CH₃CCCCH₂* on Al/Rh-terminated RhAl(110) precovered with 15.8 Al*/nm², 1.01 nm² cell by optB88-vdW//rev-vdW-DF2 (remark: the same calculation in rev-vdW-DF2 missed its lab check on clean surfaces; the surface itself rearranges) → formation energy relative to CH₄(g) and H₂(g) 5.63 eV, ΔΔE_ads vs. clean surface (positive = weaker binding) -0.22 eV
hydrogen interstitial (H_i) in a-In-Sn-Zn-O with In:Sn:Zn = 4:1:1, mean over sites, Fermi level at the conduction band minimum, against ½H2 by HSE06 (remark: a learned potential made the glass; not checked against measurements; some of its traps are shallow in r2SCAN, and may ionise in a larger cell) → ΔE_f (charge -1) 0.97 eV
Cl-doped amorphous Ga-Zn-O (one Cl_O, Ga:Zn = 5:1), at an O site originally bonded to Ga at 1.85 Å, Ga at 1.85 Å, Ga at 1.89 Å, Fermi level at the conduction band minimum, against ½Cl2 and ½O2 by HSE06 (remark: a learned potential made the glass; not checked against measurements; one site in one model; the ion has left its site, so it's more like an interstitial near a neutral vacancy) → ΔE_f (charge -1) 3.17 eV
O vacancy in the near-interface region of crystalline monoclinic ZrO₂(001) on amorphous SiO₂, 3.5 Å into the monoclinic ZrO2 from interface 2, at a site bonded to 3 Zr, Fermi level at the VBM of monoclinic ZrO2, against O2 molecules by HISS (remark: one site in one model; not checked against measurements) → ΔE_f, charge state 0 6.65 eV
SiH₂Cl adsorbed on Si-terminated IrSi(011) (axes b < a < c) with 8.9 Cl per nm² adsorbed beforehand, 1.57 nm² cell by optB88-vdW//rev-vdW-DF2 (remark: the same calculation in rev-vdW-DF2 missed its lab check on clean surfaces; the layer rearranges into a higher form than its reference, and a lower one may exist) → ΔE_f (vs. SiH₄(g), HCl(g), H₂(g)) -1.52 eV, ΔΔE_ads vs. clean surface (positive = weaker binding) 0.80 eV
Al_Ga near the a-Al₂O₃/a-InGaZnO₄ interface, 0.3 Å into the amorphous InGaZnO4 from interface 2, at a site bonded to 5 O, Fermi level at the VBM of amorphous InGaZnO4, against fcc Al and α-Ga by r2SCAN (remark: one site in one model; not converged with the cell's size; not checked against measurements) → ΔE_f, charge state +2 -3.70 eV
CH3O adsorbed on Mo(321) precovered with 2.7 CH2CHCH2 per nm², 1.11 nm² cell by r2SCAN+rVV10//rev-vdW-DF2 (remark: the same calculation in rev-vdW-DF2 missed its lab check on clean surfaces; the layer rearranges into a higher form than its reference, and a lower one may exist) → ΔE_f (vs. CH₄(g), H₂O(g), H₂(g)) -0.58 eV, ΔΔE_ads vs. clean surface (positive = weaker binding) 0.31 eV
a Si vacancy near the interface of HfO2/SiO2 on Si0.5Ge0.5(001) strained to Si, 7.4 Å into the Si0.5Ge0.5 from interface 1, the upper (001) face of Si0.5Ge0.5 against SiO2, at a site bonded to 4 Si, Fermi level at the VBM of Si0.5Ge0.5, against Si by r2SCAN (remark: one site in one model; a nearby site is lower; a lower state of another sort isn't counted; not converged with the cell's size; not checked against measurements) → ΔE_f, charge state -1 3.57 eV
atomic H adsorbed on Al/Ni-terminated NiAl(110) precovered with 6.4 O per nm², 0.94 nm² cell by r2SCAN+rVV10//rev-vdW-DF2 (remark: the same calculation in rev-vdW-DF2 missed its lab check on clean surfaces; the search may have missed a lower arrangement of the layer) → formation energy referenced to gas-phase H₂ -0.49 eV, ΔΔE_ads vs. clean surface (positive = weaker binding) -0.04 eV
near-interfacial Si-site C in the SiO₂/4H-SiC(112̄0) system, 3.8 Å into the 4H-SiC from interface 1, at a site bonded to 4 C, Fermi level at the VBM of 4H-SiC, against graphite and Si by r2SCAN (remark: one site in one model; not checked against measurements) → ΔE_f, charge state 0 3.92 eV
cyclo[C(O)CCHCHCHCH] surface species on iridium (100) by optB88-vdW//rev-vdW-DF2 (remark: the same calculation in rev-vdW-DF2 missed its lab check) → ΔE_f (vs. H₂O(g), CH₄(g), H₂(g)) 5.76 eV
SiOC(CF₃)(CHC(CF₃)(O)) on Rh(100) by RPBE//rev-vdW-DF2 (remark: the same calculation in rev-vdW-DF2 missed its lab check) → formation energy relative to H₂O(g), CH₄(g), SiH₄(g), HF(g) and H₂(g) 9.54 eV
missing O atom near the interface of an Al₂O₃ film on Ge(001), 6.0 Å into the amorphous Al2O3 from interface 2, the lower (001) face of Ge against Al2O3, at a site bonded to 3 Al, Fermi level at the VBM of Ge, against O2 molecules by HISS (remark: one site in one model; not checked against measurements) → ΔE_f, charge state 0 7.06 eV
chlorine interstitial (Cl_i) in a-In-Ga-Zn-O with In:Ga:Zn = 1:4:1, at a site where it rests at charge -1 as a chloride ion, with Cl bonded to Zn at 2.43 Å, In at 2.83 Å, In at 3.00 Å, Fermi level at the conduction band minimum, against ½Cl2 by DD-PBE0 (remark: a learned potential made the glass; not checked against measurements; one site in one model) → ΔE_f (charge -1) -1.14 eV
CHOH adsorbed on Al-terminated Ni2Al3(10-11) by RPBE//rev-vdW-DF2 (remark: the same calculation in rev-vdW-DF2 missed its lab check) → ΔE_f (vs. CH₄(g), H₂O(g), H₂(g)) 1.61 eV
Al(CH₃)₃I on Al-terminated D0₂₃-ZrAl₃(110) by optB88-vdW//rev-vdW-DF2 (remark: the same calculation in rev-vdW-DF2 missed its lab check; an adsorbate has partly split) → ΔE_f [Al(s), CH₄(g), HI(g), H₂(g) reference] -0.83 eV